Calculations on Pd2Ni2GeSi (P4mm) with PBEsol yield a ΔHf of -0.62 eV/atom. With LDA, we obtain for RbPbH2 (C2, #5) a ΔHf of -0.07 eV/atom. With TM, we obtain for wolframite-type MgWO4 (P2/c, #13) a ΔHf of -2.48 eV/atom. Measurements on it find a formation enthalpy of -2.622 eV/atom. With LAK, we obtain for InAl5P6 (P3m1, #156) (remark: doubtful: it includes the strain energy of another functional's geometry) a ΔHf of -0.68 eV/atom. Calculations on TaBTe (R-3m, #166) with LDA yield a ΔHf of -0.55 eV/atom. Calculations on Ba2Ca3Ge (R-3m) with SCAN+rVV10 yield a ΔHf of -0.10 eV/atom. Calculations on La2Co2AlSi (P4mm, #99) with r²SCAN+rVV10 yield a ΔHf of -0.46 eV/atom. With r2SCAN, we obtain for Mn3FeAl6 (Amm2, #38) (remark: doubtful: it relaxed to a cell whose proportions differ from the given one's by over 8%) a ΔHf of -0.21 eV/atom.